DFT results

r²SCAN+DMFT at 600 K with a fixed double counting, paramagnetic gives ScMn6Sn6 in P6/mmm a DMFT spectral gap in the paramagnetic state of 0.0 eV, a maximum instantaneous local moment along a single axis (DMFT) of 3.18 Bohr magnetons and a largest long-lived local moment along one axis in paramagnetic DMFT of 2.81 Bohr magnetons.
DFT-HSE06 gives scheelite-type NaYMo$_2$O$_8$ in I-4 a B (HSE06) of 80.4 GPa, a modulus of rigidity from HSE06 of 39 GPa and a HSE06 Young's modulus of 100 GPa.